Computed values

We ran r2SCAN+rVV10 on monoclinic Cs2Au2NpTe4 (C2/m) and found that its μ_Np is 3.62 μB.
We ran r2SCAN+U on ZnCrVO4 (Imma) and found that its μ_Cr is 2.43 μB and its μ_V is -1.51 μB.
When YZrSb (I4/mmm) is calculated with r2SCAN+rVV10, the μ_Y is 0.08 μB and the μ_Zr is 0.07 μB.
When tetragonal Fe2CoInN (P4/mmm) is calculated with r²SCAN, the μ_Fe is 2.13 μB, the μ_Co is 1.15 μB, the μ_In is -0.10 μB and the μ_N is 0.07 μB.
When trigonal NiPdV2O8 (P-3m1) is calculated with r2SCAN+U, the μ_Ni is 1.70 μB.
When orthorhombic Fe14ZnGe (Cmmm) is calculated with r²SCAN, the μ_Zn is -0.09 μB and the μ_Ge is -0.11 μB.
When Co2PdPt4Cu (P4mm) is calculated with r²SCAN, the μ_Pd is 0.17 μB and the μ_Cu is 0.05 μB.
We ran r²SCAN on hexagonal YCo3Zn2 (P6/mmm) and found that its μ_Y is -0.17 μB, its μ_Co is 1.68 μB and its μ_Zn is -0.03 μB.
We ran r²SCAN on rhombohedral CoPdPt2 (R3m) and found that its μ_Co is 2.29 μB and its μ_Pd is 0.33 μB.
When orthorhombic CsNpSF2 (Cmcm) is calculated with r²SCAN, the μ_Np is 3.26 μB and the μ_S is -0.05 μB.
When RbKPaO4 (I4mm) is calculated with r²SCAN, the μ_Pa is 0.11 μB.
We ran r2SCAN+U+rVV10 on orthorhombic Cs2CrBr2Cl4 (Fmmm) and found that its μ_Cr is 2.59 μB and its μ_Br is -0.20 μB.
When triclinic MnV3Sb2(PO4)6 (P1) is calculated with r2SCAN+U, the μ_Mn is 4.10 μB.
We ran r2SCAN+U on Co2FePaO6 (R3) and found that its μ_Fe is 4.00 μB and its μ_Pa is 0.06 μB.
We ran r²SCAN on orthorhombic Ce2Ru2Al (Cmce) and found that its μ_Ce is 0.17 μB and its μ_Ru is -0.03 μB.
We ran r²SCAN on EuHfO3 (Imma) and found that its μ_Eu is 6.72 μB.
When monoclinic MnTi2Te4 (C2/m) is calculated with r²SCAN, the μ_Mn is 4.30 μB and the μ_Ti is -0.73 μB.
When rhombohedral BaCo(SeO4)2 (R-3) is calculated with r2SCAN+U, the μ_Co is 2.65 μB.
When CoFe2V3(PO4)6 (P1) is calculated with r2SCAN+U, the μ_Co is 2.60 μB.
When trigonal KCrVBr6 (P-31c) is calculated with r2SCAN+U+rVV10, the μ_Cr is 2.98 μB, the μ_V is 2.54 μB and the μ_Br is -0.03 μB.
When Na3Cr2SbS6 (C2/m) is calculated with r²SCAN, the μ_Cr is 2.82 μB.
We ran r²SCAN on monoclinic ScTi5Ga6 (C2/m) and found that its μ_Sc is 0.32 μB.
When orthorhombic CuPt2RhO6 (Cmmm) is calculated with r²SCAN, the μ_Cu is 0.58 μB and the μ_Rh is 0.47 μB.
We ran r²SCAN on FeCo (Fd-3m) and found that its μ_Fe is 2.86 μB and its μ_Co is 2.07 μB. Measurements on Fe0.5Co0.5 (alloy) find an ordered moment of 2.9 μB (for Fe, neutron diffraction). Measurements on FeCo (Pm-3m) find an ordered moment of 1.8 μB (for Co, ordered alloy, approximate, neutron diffraction and magnetization).
We ran r²SCAN on orthorhombic V2Fe3Ni3 (Pmmm) and found that its μ_V is -1.59 μB.
When orthorhombic chromium ditelluride (Cmce) is calculated with r2SCAN+rVV10, the μ_Cr is 2.96 μB and the μ_Te is -0.19 μB.
When tetragonal Sc12RuIn3 (P4/mmm) is calculated with r²SCAN, the μ_Ru is -0.17 μB.
We ran r²SCAN on RhPd2Pt6 (C2/m) and found that its μ_Rh is 1.26 μB and its μ_Pd is 0.44 μB.
When monoclinic NaTlNpCl5 (C2/c) is calculated with r2SCAN+U, the μ_Np is 3.70 μB.
We ran r²SCAN on Ti5Zn4Ga (P4/mmm) and found that its μ_Ga is -0.03 μB.
We ran r2SCAN+U on PbIn2CrF8 (P-1) and found that its μ_Cr is 3.03 μB.
We ran r2SCAN+rVV10 on monoclinic NiAuTe4 (P2/m) and found that its μ_Ni is 0.29 μB.